Computed values

crystal, symmetry, functional, "E_mix (ref. In₂Al₂BP₅ and In₂Al₂BAs₅, both Cm) [meV atom⁻¹]"
Al₂As₄BIn₂P, Cm, HSE06, 24.46